First-principles data

Nb5Ru4B in Pm by r²SCAN -> heat of formation -0.4 eV atom⁻¹
Cr₂SnBi₄ in P1̄ by r2SCAN+rVV10 -> heat of formation 0.1 eV atom⁻¹
RbNdTa₂O₆ in P1 by r²SCAN -> heat of formation -3.0 eV atom⁻¹
Mg₂ScNbO₆ in R3 by r²SCAN -> heat of formation -3.2 eV atom⁻¹
double perovskite Sr₂InSbO₆ by r²SCAN -> heat of formation -2.4 eV atom⁻¹
AgPtAuO₂ in C2/m by r²SCAN -> heat of formation -0.4 eV atom⁻¹
Mo₂O₂BrCl₅ in P2₁ by r2SCAN+U+rVV10 -> heat of formation -1.2 eV atom⁻¹
YCF₇ in P2₁ by r2SCAN+rVV10 -> heat of formation -3.1 eV atom⁻¹
GaMoO2 in C2/m by r²SCAN -> heat of formation -1.6 eV atom⁻¹
MgZn4Te5 in R3m by HSE06+D3 -> heat of formation -0.6 eV atom⁻¹
ZnCrTe2 in I-42d by r2SCAN+rVV10 -> heat of formation -0.3 eV atom⁻¹
Fe12Pd4N3 in P4/mmm by r²SCAN -> heat of formation -0.1 eV atom⁻¹